Calculations on a sheet of h-boron nitride (2 ML) with r²SCAN+rVV10 yield an EA of 1.0 eV. In the lab, BN (cubic, F-43m) shows an electron affinity of -0.3 eV.
With r²SCAN+SOC, we obtain for orthorhombic HgZnSeTe(100) (Pmn2_1) (8.5 Å thin film) an EA of 4.0 eV.
With HSE06+D3, we obtain for a sheet of monoclinic Ca2CdI6 (C2/m) (layer number N = 1) an EA of 3.4 eV.
Calculations on the (110) surface of Pb3SnSe4 (P4/mmm) (6.1 Å film) with PBEsol yield an EA of 3.2 eV.